Simulation summary

formula, space group, observed, theory, result
rhombohedral Bi1 Pt1 Sb1, "R3, #146", -, PBEsol, density of states N(E) averaged over approximately EF ± 0.4 eV 0.275 states/eV per atom
cubic ordered LaSb0.25As0.75, "Pm-3m, #221", -, AM05, E_form -1.43 eV atom⁻¹
rhombohedral silicon carbide (SiC), "R-3m, #166", "SiC (3C, F-43m): smallest direct gap 6.0 eV (298 K)", SCAN, calculated minimum direct band gap 2.124 eV
rhombohedral Al4 Ni1 Pt3, "R3, #146", -, PET-OMAD-S (machine-learned potential), minimum optical phonon frequency ω_min at the Γ point (imaginary modes negative) 94.04 1/cm